Formula; Symmetry; System; Method; Result; lab value
Ag₃As₂O₈; P1̄, #2; -; r²SCAN; density of states within about 0.4 eV of the Fermi level 0.315 states/eV per atom; -
NaSr3TaO6; R-3c; neutral Ta-on-Na antisite, 44-atom cell; vdW-DF2; "net spin moment of the cell 2 μB; largest spin moment on one atom 1.136 μB"; -
Ag2Cu3In; Cm; (010) surface, 7.6 Å film; SevenNet-l3i5 (machine-learned potential); surface energy 0.9 J/m²; -
W2Mo5; I4/mmm; -; HSE; calculated band gap 0.0 eV; -
PtSrGe₃; I4mm, #107; -; r²SCAN; "lattice constant a 4.514 Å; lattice constant c 10.11 Å; density 8.070 g/cm³; mean distance to the nearest neighbour 2.666 Å; shortest distance between two atoms 2.479 Å"; a = 4.486, c = 10.136 Å (BaNiSn3 type, powder, X-ray Rietveld refinement)
Rb2Li2SiO4; P-1; -; r²SCAN; calculated band gap 4.8 eV; -
RuOs₃Ti₄Hf₈; I4/mmm, #139; -; GGA-PBEsol; formation energy -0.3 eV per atom; -
GaBaNaF₆; P312, #149; neutral Gaᵢ, 27-atom cell; HSE; "calculated widest gap near the Fermi level 2.586 eV; calculated gap between filled and empty levels 1.783 eV; net spin moment of the cell 1 μB; largest spin moment on one atom 0.138 μB"; -